Task: estimate the GGA-PBEsol result for CN3Ti3W (#123).
Answer: frequency of the lowest Γ-point optical mode (negative values denote imaginary frequencies) 104.2 cm⁻¹

Q: What does GGA-PBEsol give for TiCuAl (P63/mmc)?
A: The frequency of the lowest Γ-point optical mode (negative values denote imaginary frequencies) is 98.96 cm⁻¹, the ρ_ph(300 K) in the ab plane is 108.0 micro-ohm cm, the phonon-limited electrical resistivity ρ_c at room temperature is 21.52 micro-ohm cm, the electron-phonon mass enhancement parameter λ is 0.626 and the conduction-electron mean free path at room temperature is 2.122 nm.

Q: What does GGA-PBEsol give for Ag2Cu (I4/mmm)?
A: The frequency of the lowest Γ-point optical mode (negative values denote imaginary frequencies) is 99.92 cm⁻¹, the ρ_ph(300 K) in the ab plane is 2.330 micro-ohm cm, the phonon-limited electrical resistivity ρ_c at room temperature is 2.231 micro-ohm cm, the electron-phonon mass enhancement parameter λ is 0.150 and the conduction-electron mean free path at room temperature is 37.13 nm.

Task: estimate the MACE-MPA-0 (machine-learned potential) result for Si2Ti2V (#127).
Answer: frequency of the lowest Γ-point optical mode (negative values denote imaginary frequencies) 120.3 cm⁻¹

Task: estimate the GGA-PBEsol result for Y6SbO12 (R-3).
Answer: frequency of the lowest Γ-point optical mode (negative values denote imaginary frequencies) 125.2 cm⁻¹

Task: estimate the optPBE-vdW result for Sn3Pb2Si3 (P3m1) (+1% biaxial strain in the (10-10) plane).
Answer: frequency of the lowest Γ-point optical mode (negative values denote imaginary frequencies) 28.80 cm⁻¹

Q: What does PET-OMat-S (machine-learned potential) give for CsVBr6 (C2/m)?
A: The frequency of the lowest Γ-point optical mode (negative values denote imaginary frequencies) is 26.75 cm⁻¹.

Task: estimate the LDA result for ordered AlP0.25Sb0.75 (#121).
Answer: frequency of the lowest Γ-point optical mode (negative values denote imaginary frequencies) 75.31 cm⁻¹

Task: estimate the r²SCAN result for BiRhZr (#216).
Answer: frequency of the lowest Γ-point optical mode (negative values denote imaginary frequencies) 158.7 cm⁻¹, mean high-frequency relative permittivity 17.30, static refractive index n(0) averaged over directions 4.159 and extraordinary minus ordinary refractive index 0.000

Task: estimate the GGA-PBEsol result for Br5In2K3 (#139).
Answer: frequency of the lowest Γ-point optical mode (negative values denote imaginary frequencies) 14.71 cm⁻¹, mean high-frequency relative permittivity 4.230 and static refractive index n(0) averaged over directions 2.057

Task: estimate the GGA-PBEsol result for LuCo2Ge2 (I4/mmm) (-3% uniaxial strain along [001]).
Answer: frequency of the lowest Γ-point optical mode (negative values denote imaginary frequencies) 110.8 cm⁻¹

Task: estimate the rVV10 result for ordered Mg0.5Cd0.5Se0.5S0.5 (#25) (under biaxial strain of -2.25% in the (001) plane).
Answer: frequency of the lowest Γ-point optical mode (negative values denote imaginary frequencies) 26.13 cm⁻¹